Computed values

AgCsF6Hf (P312), +2.25% shear deformation between [1-100] and [11-20] by vdW-DF-cx => strain-induced change in total energy 0.120 meV per atom, shear component of the stress tensor 0.061 GPa
GeIn2PbTe2 (Cm), under biaxial strain of +2% in the (001) plane by rVV10 => strain-induced change in total energy 5.331 meV per atom, average of the two in-plane principal stresses (tension taken as positive) 1.143 GPa
Ag2BeGeSeTe3 (P1), under biaxial strain of +1.5% in the (001) plane by PBEsol => strain-induced change in total energy 2.021 meV per atom, average of the two in-plane principal stresses (tension taken as positive) 0.806 GPa
aluminum nitride (P4_2/mnm), under biaxial strain of -1% in the (110) plane by r²SCAN => strain-induced change in total energy 3.377 meV per atom, average of the two in-plane principal stresses (tension taken as positive) -4.807 GPa